DFT results

| crystal | space group | system | functional | remark | result |
|---|---|---|---|---|---|
| CoSi2 (cobalt disilicide) | Fm-3m | migration of the Be interstitial | r2SCAN | not checked against measurements | migration barrier (in all three dimensions) 2.45 eV; solution energy at the highest saddle (against bulk Be) 3.11 eV |
| 2×1-reconstructed (100) face of germanium with one hydrogen atom chemisorbed on every dimer atom | - | band of the wag of CH2 bonded to C and N (mixed with the umbrella of CH3 bonded to C; one mode per cell) at the reacting site after the step Ge-H* + Hf(NEtMe)4 → Ge-NEtMe* + HfH(NEtMe)3, simulation cell of 1.3 nm² | rev-vdW-DF2 | not checked against measurements; the product may have lower forms | infrared intensity (per cell, field normal to the surface) 3.6 km/mol |
| HfF4 (100) surface | - | ligand transfer F* + Al(C2H5)3 → C2H5* + AlF(C2H5)2, which hands C2H5 to a top Hf atom (originally bonded to 6 F), cell area 1.52 nm² | r2SCAN+rVV10 | - | Bader charge of the reacting Hf atom at the transition state 2.77 e; Bader charge of the reacting F atom at the transition state -0.86 e; Bader charge of the reacting Al atom at the transition state 2.39 e; Bader charge of the reacting C atom at the transition state -0.47 e |
| amorphous Ga-Zn oxide (Ga:Zn = 5:1) | - | O atom (neighbours Ga at 1.82 Å (which has 4 O), Ga at 1.84 Å (4 O), Zn at 1.99 Å (4 O)), defect-free, quenched sample 5, 1 eV broadening, energy scale calibrated to ZnO's measured peak | r2SCAN with half a core hole | not checked against measurements; a learned potential made the glass | peak cross-section of the O K-edge absorption (1st of 5 peaks) 1.35 Mb; peak cross-section of the O K-edge absorption (2nd of 5 peaks) 1.36 Mb; peak cross-section of the O K-edge absorption (3rd of 5 peaks) 0.59 Mb; peak cross-section of the O K-edge absorption (4th of 5 peaks) 0.49 Mb; peak cross-section of the O K-edge absorption (5th of 5 peaks) 0.42 Mb |
| the aqueous cleavage of the Sn-O bond of Sn(CH3)(OH)2-OSn(OH)2CH3 (a cluster model of a tin-oxo resist) by water (helped by NH3) | - | 3 further explicit waters, etchant at 1 mol/L, hydrolysis | ωB97M-V/C-PCM//B3LYP-D4 | this method missed its lab check; the change with temperature is unreliable; the metal has fewer neighbors than in many solids, so may react far more easily than its film; the metal may hold too few waters; ωB97M-V's barriers on metals are below measured ones; forms with a further bridge, which can be much lower, were left out | log10 of the Eyring rate per bond in s⁻¹ (80 °C, 1 mol/L of etchant) 8.1 |
| H interstitial near the amorphous Al2O3/monolayer MoS2 interface | - | within amorphous Al2O3, 5.7 Å off interface 2, attached to 1 O in charge state q = +1, to 2 Al in charge state q = -1 | HISS | one site in one model; shallow levels aren't counted; its depth differs with its charge | stable charge across the gap of monolayer MoS2 1 e |
| antiferrodistortive strontium titanium trioxide | - | Ti-site Ru, q = +2, S = 1, approximate C1 symmetry | PBEsol on HSE06 geometries | some of the distortion may be the host's own | net spin on all the O atoms 0.81 electrons; net spin on all the Ru atoms 1.11 electrons; net spin on all the Sr atoms 0.03 electrons; net spin on all the Ti atoms 0.05 electrons |
| rearranged bare monoclinic ZrO2(001) after replacement of 0.9 O/nm² with 2 F each | - | cell area 1.07 nm² | r2SCAN+rVV10 | a rebuilt layer, which a real surface needn't reach | highest occupied level of the slab's upper half (relative to vacuum) -7.86 eV; lowest unoccupied level of the slab's upper half (relative to vacuum) -3.35 eV |
| GaN:Mg,Ti (16.7 and 16.7 cat%, respectively), layered hexagonal structure with the layers fixed flat | - | ε_xx = ε_yy = -2% referred to the wurtzite phase's (0001) plane, one SQS realization, Ga32Mg8Ti8N48 | LDA | not checked against measurements | energy relative to the wurtzite film 490.4 meV per formula unit |
| single quintuple layer of Al2S2Se in the α-In2Se3 type with S-Al-Se-Al-S atomic sheets from the bottom | - | in a form with sixfold metals and the middle anion centred (AbCaB), on its own relaxed lattice | PBEsol | not checked against measurements | energy relative to the polar form -95.53 meV per 5-atom cell |
| reaction SiH3N(CH3)2* → N(CH3)2* + SiH3* on Si-terminated PtSi(011) (axes b < a < c) precovered with 3.8 N(CH3)2 per nm² | - | A = 1.58 nm² | rev-vdW-DF2 | this method missed its lab check on clean surfaces' barriers | activation barrier from the adsorbed reactant 0.49 eV |
| amorphous multicomponent oxide with In, Ga and Zn cations in a mole ratio of 5:1:3 | - | O atom (bonded to 3 In and 1 Zn at 1.91 to 2.38 Å), defect-free, melt-quenched sample 5 | LAK on r2SCAN geometries | such values missed their lab check; a learned potential made the glass | quadrupole coupling C_Q of ¹⁷O 1.65 MHz |